DFT results

Within HSE06, NaLiPbGeBr3Cl3 [R3] (superlattice, 1/1 stacking) is found to have a volume of 29.8 Å³ per atom.

Within MACE-MPA-0 (machine-learned potential), anti-CdI2-type tantalum hemicarbide is found to have a bulk modulus of 296 GPa.

Within r2SCAN, fergusonite lutetium niobate is found to have a harmonic average of the effective mass of holes over crystal directions of 1.814 m_e.

Ru2SiGe [Fm-3m] (superlattice, 1/1 stacking) was studied in rSCAN (remark: doubtful: it includes the strain energy of another functional's geometry), where its E_f equals -0.40 eV atom⁻¹.

Within SevenNet-0 (machine-learned potential), Ti4AlGaO2 [P-6m2] (1 + 1 superlattice) is found to have a bulk modulus of 136 GPa.

Ti4SnSb [P-6m2] (1 + 1 superlattice) was studied in PBEsol, where its electronic DOS in a window of about ±0.4 eV centered on the Fermi energy equals 1.044 states/eV per atom.

Within r2SCAN, BaPtGaSnGe [Amm2] (superlattice, 2/2 stacking) is found to have an average distance from Ge to its 4 nearest neighbors of 2.679 Å.

yttrium dialuminide [Fd-3m] was studied in MS1, where its volume equals 20.4 Å³ per atom.

Within PBEsol, tin disulfide [I-42d] is found to have a volume of 27.5 Å³ per atom.

Ga4TeSeS2 [P3m1] (superlattice, 3/3 stacking) was studied in HSE06+D3, where its volume equals 24.9 Å³ per atom.

Ta2NiRh [Pmm2] (superlattice, 3/3 stacking) was studied in MACE-MPA-0 (machine-learned potential), where its volume equals 15.2 Å³ per atom.

TiSi2-type titanium digermanide was studied in PBEsol+DMFT, where its computed bandgap energy equals 0.00 eV. Experimentally, it has a band gap of 0 eV (metallic, no gap).

Ta3Nb3Te2 [R-3] (superlattice, 2/2 stacking) was studied in PBEsol, where its E_f equals -0.11 eV atom⁻¹.

Within r2SCAN, NaAgCd2In2S6 [Pc] (superlattice, 2/2 stacking) is found to have a harmonic average of the effective mass of holes over crystal directions of 0.897 m_e.

Within HSE06, SnGeS4 [I-4] (superlattice, 1/1 stacking) is found to have a harmonic average of the effective mass of holes over crystal directions of 0.700 m_e.

Within LAK, wolframite-type gallium niobate is found to have a conduction-band effective mass of 1.11 m_e.

A nanosheet of In2SeS (2L, parallel, top-layer S over bottom-layer In) was studied in rev-vdW-DF2, where its computed bandgap energy equals 1.03 eV.

K2FeRuO6 [R-3m] (superlattice, 2/2 stacking) was studied in OFR2, where its magnetic moment equals 0.37 μ_B/atom.

Within rVV10, Hf2Ga [I4/mcm] is found to have a computed bandgap energy of 0.00 eV. Measurements on it find a band gap of 0 eV (C16 (Al2Cu type), a metal, no gap).

Within TPSS, a nanosheet of PbAt2 (remark: doubtful: it includes the strain energy of another functional's geometry) is found to have an E_f of -0.74 eV atom⁻¹.

Within r2SCAN, HfZrTiRuN4 [P2/m] (superlattice, 1/1 stacking) is found to have a volume of 10.8 Å³ per atom.

Within r2SCAN, Ca2LuGeN [P4/mmm] is found to have a density of 5.509 g/cm^3, a mean NN distance of 2.530 Å, a unit-cell parameter a of 4.718 Å, a c of 4.629 Å and an average distance from Lu to its 2 nearest neighbors of 2.314 Å.

Within PBEsol, niobium monoselenide [P-6m2] is found to have an E_f of -0.67 eV atom⁻¹.

Within r2SCAN, HfTiAg2 [P21/m] (superlattice, 2/2 stacking) is found to have a volume of 18.4 Å³ per atom.